Simulation summary

| formula | symmetry | system | functional | volume [Å³/atom] |
|---|---|---|---|---|
| rhombohedral GdGa3O6 (gadolinium gallium oxide) | R3 | ε_[0001] = +1.2%, uniaxial | PBEsol | 10.8 |
| tetragonal GaAl2BN4 | I-4 | - | LDA | 9.3 |